Computed values

* Si$_3$CSn$_2$ (Imm2): r2SCAN meta-GGA average volume per atom 20.7 A^3/atom
* Y3RuZn2 (P4/mmm): HSE06 hybrid DFT average volume per atom 21.9 A^3/atom
* BaPtInSn$_2$ (Imm2): MACE-MPA-0 (machine-learned potential) average volume per atom 27.9 A^3/atom
* ordered In$_{1.5}$Al$_{2.5}$P$_3$Bi (R3m): PET-MAD-S 1.6 (machine-learned potential) average volume per atom 24.9 A^3/atom